First-principles data

| formula | symmetry | case | method | calculated band gap E$_g$ [eV] | measured |
|---|---|---|---|---|---|
| MgSnO$_3$ (magnesium tin oxide) | R32, no. 155 | - | DFT-LDA | 2.03 | MgSnO3 (phase not stated): optical gap 3.38 eV (film, direct allowed, spray-deposited from 1:1 Mg:Sn solution, annealed at 500 C, Tauc plot) |
| TaNbWSe$_4$S$_2$ | Cm, no. 8 | - | PBE+D3(BJ) | 0.00 | - |
| Ge$_2$TeSe | Pmc2$_1$, no. 26 | free-standing 2D crystal, 3 layers | PBE0@PBE | 1.36 | - |
| TaNb$_2$V$_3$N$_6$ (tantalum niobium vanadium nitride) | P31m, no. 157 | - | vdW-DF-cx | 0.00 | - |
| K$_2$Li$_2$HfTiN$_4$ | I$\bar{4}$2m, no. 121 | - | GW (G0W0@PBEsol) | 2.76 | - |
| CrB-type CaSi | Cmcm, no. 63 | - | PBE+rVV10L | 0.00 | - |
| GaAl$_4$P$_4$As | R3m, no. 160 | (11$\bar{2}$0) surface plane, 5.8 Å film | SCAN | 0.66 | - |
| orthorhombic NiSi | Pnma, no. 62 | (100) surface plane, 5.2 Å film | vdW-DF-C09 | 0.00 | bulk NiSi (Pnma): band gap 0 eV (metallic, no gap) |